Computed values

Formula  Symmetry  System  Method  Mean atomic volume [Å^3/atom]
Mg6Ni16As7  Fm-3m  -  r2SCAN  12.9
Ti6BN3  No. 11  -  r2SCAN  11.4
BaPdIn  No. 57  -  r2SCAN  27.9
Sr2La2O5  No. 63  -  r2SCAN  17.5
Nb54O  No. 123  spin-paired calculation  r2SCAN  17.8
Ba2La3Si7  P-62m  -  r2SCAN  26.1
Y16W7ReO48  No. 1  -  r2SCAN  13.0
WAg8Ge7Si8P24  No. 8  -  r2SCANh  20.0